Computed values

r²SCAN predicts that an interstitial B atom (B_i) in hexagonal Zr [P63/mmc, hexagonal] (in 1 bar B2H6 + 1 bar H2, provided no compound precipitates) (remark: this method missed its lab check on heats of solution; beyond the dilute limit, so only a formal value) has a log10 of the solubility in B atoms per host atom (100 °C) of 14.8, a log10 of the solubility in B atoms per host atom (400 °C) of 10.6 and a log10 of the solubility in B atoms per host atom (800 °C) of 8.7.